DFT results

Compound	Symmetry	Case	Functional	Remark	Surface energy γ [J/m2]
VPd$_{7}$	I4/mmm	(100)-oriented surface, slab thickness = 7.7 Å	MEAM (force field)	-	2.0
TiNbMo$_{4}$	Cmmm	(010)-oriented surface, slab thickness = 14.3 Å	PBEsol	-	4.1
Pd$_{3}$Te	I-4	(110)-oriented surface, slab thickness = 14.4 Å	r2SCAN+SOC	-	0.6
Mg4In5Ga	P4/mmm	(110) surface, 9.1 Å film	PBEsol	-	0.7
SrAg$_{2}$SbAs	P4/nmm	(100)-oriented surface, slab thickness = 11.5 Å	MS1	doubtful: it includes the strain energy of another functional's geometry	0.6
Mg$_{4}$Ag$_{3}$	I4/mmm	(100)-oriented surface, slab thickness = 6.6 Å	PBEsol	-	1.1
BaCuCrTe$_{3}$	P2$_{1}$/m	(010)-oriented surface, slab thickness = 10.5 Å	PBEsol	-	0.6
Y$_{2}$ScAg	P4/mmm	(110)-oriented surface, slab thickness = 4.9 Å	r2SCAN	-	0.9
Al2S3	C2/m	(100) surface, 14.9 Å film	PBEsol	-	0.3
Ir$_{3}$PtAl$_{4}$	P4/mmm	(110)-oriented surface, slab thickness = 6.2 Å	r2SCAN	-	2.2
Sr$_{3}$Zn$_{2}$Sn$_{2}$	Immm	(100)-oriented surface, slab thickness = 11.4 Å	HSE06	doubtful: it includes the strain energy of another functional's geometry	0.8
Zr$_{2}$Ta$_{2}$Rh	I4/mmm	(110)-oriented surface, slab thickness = 4.7 Å	HSE06	doubtful: it includes the strain energy of another functional's geometry	2.1
NiTaO$_{4}$	I4$_{1}$md	(110)-oriented surface, slab thickness = 11.6 Å	HSE06	-	0.9
BeHgS$_{2}$	Pmn2$_{1}$	(100)-oriented surface, slab thickness = 5.5 Å	r2SCAN	-	0.3
LaZnSi	I4$_{1}$md	(110)-oriented surface, slab thickness = 7.5 Å	r2SCAN	-	1.2
RbScO$_{2}$	I-42d	(110)-oriented surface, slab thickness = 8.4 Å	HISS	doubtful: it includes the strain energy of another functional's geometry	1.1
Ba$_{2}$CaBiO$_{6}$	R-3	(11-20)-oriented surface, slab thickness = 12.3 Å	HISS	doubtful: it includes the strain energy of another functional's geometry	0.8
CaLa2ZrO6	R-3	(10-10) surface, 3.4 Å film	r2SCAN	-	0.9
EuH$_{2}$	Pnma	(010)-oriented surface, slab thickness = 3.6 Å	PET-OMat-S (machine-learned potential)	-	0.6
Fe$_{3}$Co$_{2}$Ni$_{7}$	C2	(001)-oriented surface, slab thickness = 6.0 Å	r2SCAN	doubtful: it includes the strain energy of another functional's geometry	2.4
La2AuZnSi2	P-6m2	(11-20) surface, 4.3 Å film	HSEsol	doubtful: it includes the strain energy of another functional's geometry	1.3
InGaSSe	Pmn21	(100) surface, 5.8 Å film	r2SCAN	-	0.6
Hf5TaFe4	P4/mmm	(110) surface, 8.8 Å film	HSE06	doubtful: it includes the strain energy of another functional's geometry	2.6
PdNi$_{2}$	Immm	(100)-oriented surface, slab thickness = 5.2 Å	PBEsol	-	2.3